Simulation summary

Calculations on interstitial Be adjacent to a Ca substitutional on Ga in wurtzite gallium nitride in #186 (charge +1, C1 but nearly Cs symmetry, local vibrational mode: the 5th highest of 9 found about its light atoms, in a phonon gap) with r²SCAN (remark: further local modes may be missing) yield a fraction of the mode's kinetic energy on a nearby N atom (largest contribution among 3 such atoms) of 0.18, a fraction of the mode's kinetic energy on one N atom 1.59 Å from the defect Be atom of 0.15, a fraction of the mode's kinetic energy on one N atom 1.67 Å from the defect Be atom of 0.15, a kinetic energy distribution (KED) fraction for the Be atom in the defect of 0.10, a fractional contribution of a nearby nitrogen atom to the kinetic energy of the mode (2nd highest of 3 such contributions) of 0.07 and a fraction of the mode's kinetic energy on one N atom 1.68 Å from the defect Be atom of 0.07. With PBEsol ΔSCF on r2SCAN geometries, we obtain for a Sn substitutional adjacent to a Pt substitutional in diamond cubic silicon in #227 (charge +2, atom: Sn with 3 Si at 2.55 to 2.56 Å and 1 Pt at 2.59 Å, part of the defect) (remark: such values missed their lab check, which had only other elements; one k-point can split like atoms by about 0.3 eV; less sure, as charge may have moved towards the hole) a Sn 3d core-level shift with respect to Sn_Si in the 0 charge state of 0.67 eV. With HSE06 on r2SCAN geometries, we obtain for an O atom (bonded to 1 In and 3 Zn; 3.50 Å from the defect) at an O vacancy holding two H (charge +2; as one H on metal and a hydroxyl; the missing O was bonded to 2 In and 1 Ga; nearest metals Ga at 1.8 Å, In at 2.3 Å, In at 2.4 Å, Zn at 3.4 Å and Zn at 3.7 Å) in amorphous In-Ga-Zn oxide (In:Ga:Zn = 5:1:6) (remark: such values missed their lab check; a learned potential made the glass) a ¹⁷O quadrupole coupling constant (C_Q) of 3.50 MHz. With DD-PBE0 on HSE06 geometries, we obtain for a Cr substitutional on Sn in cassiterite (tin dioxide) (charge +1, spin 1/2, about D2h symmetry, nucleus: Cr with 6 O at 1.89 to 1.90 Å, part of the defect and with the most spin) (remark: the ground state is unsure) an atomic spin population (Voronoi partitioning) of 1.307 electrons. Calculations on the Al vacancy adjacent to a Mg substitutional on Al in α-aluminum oxide in #167 (global-minimum configuration found for each charge state) with DD-r2SCAN (remark: the spin is unsure; the supercell may bias an open shell's anisotropy; not checked against measurements) yield a dE_f/dε_∥ ((001) biaxial strain, tension positive, charge state -1, E<sub>F</sub> = E<sub>VBM</sub>) of -301 meV/%, a strain sensitivity of the defect formation energy under [100] uniaxial tensile stress, signed minimum over orientations (q = -1, Fermi level at VBM) of -128 meV/% and a maximum strain derivative of the defect formation energy over orientations, uniaxial tension along [100], charge state -1, Fermi level at the VBM of -64 meV/%. Calculations on a 2D SnSiSeTe sheet with the SnS prototype structure, Si and Te on the upper face and Sn and Se on the lower face (initialized with a polar distortion and relaxed) with r2SCAN+rVV10 (remark: not checked against measurements; another form is lower than the polar one) yield a lattice constant along the armchair direction of 4.471 Å, a length of the zigzag lattice vector of 4.108 Å, a thickness from atomic positions (z<sub>max</sub> − z<sub>min</sub>) of 2.86 Å, a polar displacement of the metal atoms along the armchair direction of 0.386 Å and a vacuum-to-vacuum electrostatic potential step (top minus bottom) of -0.592 V. Calculations on a Cl atom (bonded to Ti, and to Ge of the surface) of intact adsorbed TiCl4 on bare Ge(100), with buckled dimers (p(2×2)) (coverage 0.78 per nm²) with PBEsol ΔSCF on r2SCAN+rVV10 geometries (remark: not checked against measurements) yield a ΔBE(Cl 2p3/2) vs. Cl bonded to Ti in TiCl<sub>4</sub>(g) of -2.26 eV. Calculations on the W impurity on the (111) surface of Ir (iridium) in #225 (unreconstructed stepped (332) surface with 12.5 Å wide terraces separated by close-packed, {111}-microfaceted B steps, one W every 8.1 Å along the step direction) with RPBE on rescaled PBEsol geometries (remark: the same calculation in r2SCAN+rVV10 missed its lab check) yield an energy gain on moving from the preferred terrace site to the preferred step site (positive if more stable at the step) of 0.47 eV, a change in step energy per unit length on moving W from the terrace to the step of -57 meV/Å, a dilute-limit Boltzmann estimate of log10(best step site occupancy/best terrace site occupancy) at 25 °C of 8.0, a dilute-limit Boltzmann estimate of log10(best step site occupancy/best terrace site occupancy) at 200 °C of 5.0 and a dilute-limit Boltzmann estimate of log10(best step site occupancy/best terrace site occupancy) at 400 °C of 3.5. With LAK on r2SCAN geometries, we obtain for an O atom (bonded to 2 In and 2 Ga; 3.50 Å from the defect) at an O vacancy holding two H (charge 0; as two H on metals; the missing O was bonded to 2 In, 1 Ga and 1 Zn; nearest metals Zn at 2.1 Å, In at 2.2 Å, Ga at 2.3 Å, In at 2.4 Å and In at 3.3 Å) in amorphous multicomponent oxide with In, Ga and Zn cations in a mole ratio of 1:2:1 (remark: such values missed their lab check; a learned potential made the glass) a ¹⁷O quadrupole coupling constant (C_Q) of 1.94 MHz. With HSE06 on r2SCAN geometries, we obtain for an O atom (bonded to 4 Zn; 2.59 Å from the defect) at interstitial H (charge -1; as H on metal; nearest metals Zn at 1.8 Å, Ga at 1.8 Å, Zn at 2.2 Å, Zn at 2.5 Å and Zn at 2.7 Å) in amorphous In-Ga-Zn oxide (In:Ga:Zn = 1:1:4) (remark: such values missed their lab check; a learned potential made the glass; usually not the lowest form at this charge) a ¹⁷O quadrupole coupling constant (C_Q) of 1.67 MHz. Calculations on a C atom (in C4H10AlO; bonded to 3 H and Al) of the adsorbed product of the step AlMe2(OiPr) → AlMe(OiPr)* + Me* on bare Al(111) (coverage 0.91 per nm²) with r2SCAN on r2SCAN+rVV10 geometries (remark: the product may have lower forms; the hole is probably overscreened in this small cell) yield a Bader charge on core-ionised C, counting the hole's positive charge of -1.36 e and a ΔN<sub>Bader</sub> of the adsorbate (core-hole state minus ground state, overestimates charge transfer) of 1.12. With HSE06 ΔSCF on r2SCAN+rVV10 geometries, we obtain for a Co atom (in a molecule with no bond to the surface; bonded to 5 C and Co; one of 2 alike) of intact adsorbed dicobalt hexacarbonyl tert-butylacetylene on α-cristobalite SiO<sub>2</sub>(101) with 4.9 Q³ silanols/nm² (areal coverage of 0.61 per square nanometer) (remark: its lab check passed, but had no case like this; its calibration, in a metal, may not carry over; less sure for a transition metal in a compound) a Co 2p3/2 core ionization energy (relative to the vacuum level of the surface with no adsorbate, calibrated using one experimental peak) of 786.32 eV. Calculations on interstitial Li in alpha-bismuth(III) selenide (at the chemical-potential limit giving the lowest formation energy, Δμ(Li) = -1.84 eV (elemental reference)) with r2SCAN+rVV10 with HSE06 band edges + a hydrogenic model with r2SCAN's band mass (remark: a lower state may be missing; not checked against measurements) yield a formation energy in the 0 charge state with the Fermi level at the valence band maximum of 0.36 eV. With optB88-vdW on rev-vdW-DF2 geometries, we obtain for an ordered monolayer of the amine C6H7N (R-NH2 → RNH2*, R = phenyl) on bare β-Mo2N(001) (3.69 molecules per nm², 2 per cell) (remark: this kind of calculation missed its lab check; r2SCAN+rVV10's magnetism here may be an artefact; such changes were mostly too negative; noisy by about 0.05 eV; a ring has leant over, and binds through its carbons) a work function shift relative to the uncoated surface of -1.33 eV. With HSE, we obtain for the N vacancy adjacent to a C substitutional on N in BN (boron nitride) in #216 (charge -1, spin 1/2, about Cs symmetry, nucleus: C with 4 B at 1.56 to 1.59 Å, part of the defect, 3.86 Å from the atom with the most spin) a carbon-13 contact hyperfine coupling of -3.32 MHz, a dipolar part of the ¹³C hyperfine interaction, (A∥ − A<sub>iso</sub>)/2 of 0.66 MHz and an atomic spin population (Voronoi partitioning) of -0.001 electrons. Calculations on Sc on Mg's site next to a vacancy of O in MgO in Fm-3m (in its lowest form at each charge) with r²SCAN (remark: not checked against measurements) yield a relaxation volume for q = +1, E<sub>F</sub> at the VBM of 6.4 Å3, a relaxation volume ΔV<sub>rel</sub> of the +1 charge state, Fermi energy at the conduction band edge of 16.2 Å3, a lowest (most negative or least positive) strain derivative of the formation energy among defect orientations, (001) biaxial tension, charge state +1, Fermi level at the valence band maximum of -96 meV/%, a maximum dE_f/dε over defect orientations for biaxial tensile strain in the (001) plane, q = +1, E<sub>F</sub> at the VBM of -84 meV/%, a strain sensitivity of the defect formation energy under [110] uniaxial tensile stress, signed minimum over orientations (q = +1, Fermi level at VBM) of -46 meV/% and a maximum strain derivative of the defect formation energy over orientations, uniaxial tension along [110], charge state +1, Fermi level at the VBM of -40 meV/%.